formula; space group; functional; result
Ni4ZnSb (nickel zinc antimonide); C2/m; r2SCAN; "⟨V_Bader⟩(Ni) 11.6 Å³; ⟨V_Bader⟩(Zn) 11.2 Å³; ⟨V_Bader⟩(Sb) 16.5 Å³"
GaAlSe2 (gallium aluminum selenide); I4/mcm; r2SCAN; "⟨V_Bader⟩(Ga) 21.7 Å³; ⟨V_Bader⟩(Al) 6.1 Å³; ⟨V_Bader⟩(Se) 33.8 Å³"
intermetallic Ag4Zn4In; I4/mmm; r2SCAN; "⟨V_Bader⟩(Ag) 17.9 Å³; ⟨V_Bader⟩(Zn) 14.4 Å³; ⟨V_Bader⟩(In) 19.0 Å³"
CaPtSb (calcium platinum antimonide); P-6m2; r2SCAN; "⟨V_Bader⟩(Ca) 14.0 Å³; ⟨V_Bader⟩(Pt) 29.6 Å³; ⟨V_Bader⟩(Sb) 28.7 Å³"
CaHf4N6; Cmcm; r2SCAN; "⟨V_Bader⟩(Ca) 11.7 Å³; ⟨V_Bader⟩(Hf) 10.7 Å³; ⟨V_Bader⟩(N) 14.1 Å³"
Y2Au4Zn3In; P-4m2; r2SCAN; "⟨V_Bader⟩(Y) 16.7 Å³; ⟨V_Bader⟩(Au) 25.5 Å³; ⟨V_Bader⟩(Zn) 15.0 Å³; ⟨V_Bader⟩(In) 20.0 Å³"
Ag3InBr8; C2/m; r2SCAN+rVV10; "⟨V_Bader⟩(Ag) 18.5 Å³; ⟨V_Bader⟩(In) 15.2 Å³; ⟨V_Bader⟩(Br) 32.7 Å³"
SrGd2F8; C2/m; r2SCAN; "⟨V_Bader⟩(Sr) 16.8 Å³; ⟨V_Bader⟩(Gd) 13.6 Å³; ⟨V_Bader⟩(F) 13.4 Å³"
intermetallic LiZrPt; Cmcm; r2SCAN; "⟨V_Bader⟩(Li) 3.3 Å³; ⟨V_Bader⟩(Zr) 15.6 Å³; ⟨V_Bader⟩(Pt) 33.0 Å³"
intermetallic ScHfCu4; P4/mmm; r2SCAN; "⟨V_Bader⟩(Sc) 10.7 Å³; ⟨V_Bader⟩(Hf) 14.1 Å³; ⟨V_Bader⟩(Cu) 16.1 Å³"
Gd3UO4Br4; Amm2; r2SCAN+rVV10; "⟨V_Bader⟩(Gd) 15.6 Å³; ⟨V_Bader⟩(U) 19.9 Å³; ⟨V_Bader⟩(O) 12.1 Å³; ⟨V_Bader⟩(Br) 31.9 Å³"
CaGe; Cmcm; r2SCAN; "⟨V_Bader⟩(Ca) 15.2 Å³; ⟨V_Bader⟩(Ge) 34.1 Å³"
Sr2Mg15Al2; R-3m; r2SCAN; "⟨V_Bader⟩(Sr) 23.4 Å³; ⟨V_Bader⟩(Mg) 14.9 Å³; ⟨V_Bader⟩(Al) 39.3 Å³"
intermetallic La2Ni4In3; Cmce; r2SCAN; "⟨V_Bader⟩(La) 22.0 Å³; ⟨V_Bader⟩(Ni) 16.3 Å³; ⟨V_Bader⟩(In) 21.4 Å³"
Ru3Sn2S2; R-3m; r2SCAN; "⟨V_Bader⟩(Ru) 16.2 Å³; ⟨V_Bader⟩(Sn) 18.5 Å³; ⟨V_Bader⟩(S) 18.8 Å³"
intermetallic MgZrCu2; P63/mmc; r2SCAN; "⟨V_Bader⟩(Mg) 6.2 Å³; ⟨V_Bader⟩(Zr) 16.4 Å³; ⟨V_Bader⟩(Cu) 21.4 Å³"
intermetallic Sc4RuAl; F-43m; r2SCAN; "⟨V_Bader⟩(Sc) 14.7 Å³; ⟨V_Bader⟩(Ru) 34.1 Å³; ⟨V_Bader⟩(Al) 30.1 Å³"
intermetallic MoMnCo6; Pmm2; r2SCAN; "⟨V_Bader⟩(Mo) 13.5 Å³; ⟨V_Bader⟩(Mn) 10.5 Å³; ⟨V_Bader⟩(Co) 11.4 Å³"
CmMnSbO; P4/nmm; r2SCAN; "⟨V_Bader⟩(Cm) 19.1 Å³; ⟨V_Bader⟩(Mn) 15.0 Å³; ⟨V_Bader⟩(Sb) 34.4 Å³; ⟨V_Bader⟩(O) 12.8 Å³"
CsGaSe2-mC64; -; r2SCAN+rVV10; "⟨V_Bader⟩(Cs) 37.3 Å³; ⟨V_Bader⟩(Ga) 14.5 Å³; ⟨V_Bader⟩(Se) 37.1 Å³"
CsTl2MnCl5 (cesium thallium manganese chloride); I4/mcm; r2SCAN+U+rVV10; "⟨V_Bader⟩(Cs) 35.5 Å³; ⟨V_Bader⟩(Tl) 29.8 Å³; ⟨V_Bader⟩(Mn) 13.6 Å³; ⟨V_Bader⟩(Cl) 31.3 Å³"
V3Ni4Si4 (vanadium nickel silicide); Immm; r2SCAN; "⟨V_Bader⟩(V) 10.5 Å³; ⟨V_Bader⟩(Ni) 12.6 Å³; ⟨V_Bader⟩(Si) 13.6 Å³"
K2Tl2S3 (potassium thallium sulfide); C2/m; r2SCAN+rVV10; "⟨V_Bader⟩(K) 21.9 Å³; ⟨V_Bader⟩(Tl) 30.7 Å³; ⟨V_Bader⟩(S) 34.5 Å³"
intermetallic HfNi2Cu; I4/mmm; r2SCAN; "⟨V_Bader⟩(Hf) 12.4 Å³; ⟨V_Bader⟩(Ni) 13.4 Å³; ⟨V_Bader⟩(Cu) 12.8 Å³"